harmonic transition-state theory on RPBE//rev-vdW-DF2 run on reaction Ir(C2H4)2(acac)* → Ir(C2H4)2* + acac* on Ir(111) precovered with 7.4 Si per nm², 1.61 nm² cell, acac: acetylacetonate (remark: may be too fast, as any rise to the separated fragments isn't counted) finished: log10 of the forward rate constant in s⁻¹ (200 °C) = 7.7, log10 of the forward rate constant in s⁻¹ (300 °C) = 8.5, log10 of the forward rate constant in s⁻¹ (400 °C) = 9.1, log10 of the reaction probability per collision from the gas (300 °C) = -1.2
harmonic transition-state theory on RPBE//rev-vdW-DF2 run on the reaction RhCl(CO)2* + Al* → Rh(CO)2* + AlCl* on Rh(111) precovered with 11.9 Al per nm², 1.01 nm² cell (remark: a bond is so stretched that an adsorbate may be little more than its pieces; an adsorbed state may be short-lived; it may split as it lands; the surface itself rearranges; the layer rearranges into a higher form than its reference, and a lower one may exist; the search may have missed a lower arrangement of the layer; the barrier may be too low, as DFT didn't follow the whole path; no saddle, as the path falls straight to the products; may be too fast, as any rise to the separated fragments isn't counted) finished: log10 of the forward rate constant in s⁻¹ (200 °C, per site at unit coverages) = 11.9, log10 of the forward rate constant in s⁻¹ (300 °C, per site at unit coverages) = 11.9, log10 of the forward rate constant in s⁻¹ (400 °C, per site at unit coverages) = 12.0
harmonic transition-state theory on rev-vdW-DF2 run on reaction Ru(dmbd)(CO)3* → Ru(CH3C(CH)C(CH2)CH3)(CO)3* + H* on Ru(10-15), dmbd: 2,3-dimethylbutadiene (remark: this method missed its lab check on barriers; it probably has a faster way to split) finished: log10 of the forward rate constant in s⁻¹ (200 °C) = 8.2, log10 of the forward rate constant in s⁻¹ (300 °C) = 9.1, log10 of the forward rate constant in s⁻¹ (400 °C) = 9.8, log10 of the backward rate constant in s⁻¹ (300 °C, per site at unit coverages) = 0.4
harmonic transition-state theory on rev-vdW-DF2 run on the reaction MoO2Br2* → MoOBr2* + O* on Mo(321) precovered with 5.4 Al per nm², 1.11 nm² cell (remark: this method missed its lab check on clean surfaces' barriers; it may split as it lands; may be too fast, as any rise to the separated fragments isn't counted) finished: log10 of the forward rate constant in s⁻¹ (200 °C) = 9.1, log10 of the forward rate constant in s⁻¹ (300 °C) = 9.8, log10 of the forward rate constant in s⁻¹ (400 °C) = 10.3